r2SCAN molecular dynamics run on SiGe (F-43m, no. 216), Si PKA, PKA bonded to 4 Ge, 144-atom supercell, T = 0 K, recoil about 3° off [111] and 3° from the direction to a bonded neighbor, impact parameter 0.1 Å with the Ge atom 2.4 Å ahead, single trajectory at a PKA energy of 15.7 eV finished: number of vacant Ge sites left = 0.00, number of vacant Si sites left = 1, number of atoms left out of place (interstitial, shifted or on another element's site) = 2, number of atoms that took a like atom's site = 0.00, final distance of the struck atom from its site = 1.4 Å